formula & case & method & remark & result \\
\hline
fcc Cu(100) with a thin SiO$_2$ capping layer generated by melt-quench & layer of 38 atoms per nm², mean of 2 samples, 102 Å² surface cell & DFT-r2SCAN & a learned potential made the layer & average Cu–O bond length between deposited atoms and the substrate 2.04 angstrom; average Cu–Si bond length between deposited atoms and the substrate 2.68 angstrom \\
O/Cu(100) (fcc Cu) at 10.8 O atoms/nm² after random deposition and annealing & mean of 2 samples, 102 Å² surface cell & DFT-r2SCAN & some of the deposited atoms didn't stay & average Cu–O bond length between deposited atoms and the substrate 1.95 angstrom \\